At the DD-RSH-CAM level, rhombohedral CsCuF6 [R-3, No. 148] (remark: doubtful: the cell may not be fully relaxed) shows a calculated band gap of 6.09 eV.